Simulation summary

substitutional Zn on an Al site near the amorphous Al₂O₃/amorphous InGa₃Zn₂O₈ interface, at a depth of 0.2 Å in amorphous Al₂O₃ from interface 2, 4-fold coordinated by O by hybrid DFT (HSE06) (remark: one site in one model; this method missed its lab check) → isotropic O-17 hyperfine coupling constant of the atom with the largest spin density, charge state 0 -80.8 MHz
interstitial O near the interface of amorphous HfO2 on amorphous In2O3, 0.0 Å into the amorphous HfO2 from interface 1, bonded to 1 Hf + 2 O at charge +2, bonded to 2 Hf + 1 In at charge -2 by hybrid DFT (HSE06) (remark: one site in one model; this method missed its lab check) → isotropic O-17 hyperfine coupling constant of the atom with the largest spin density, charge state +1 -46.6 MHz